Computed values

Within LDA, CaPbMoO5 (space group Imm2) (remark: doubtful: it includes the strain energy of another functional's geometry) is found to have a ΔE_mix vs. I4mm Pb2MoO5 and I4mm Ca2MoO5 of -4.691 meV atom⁻¹.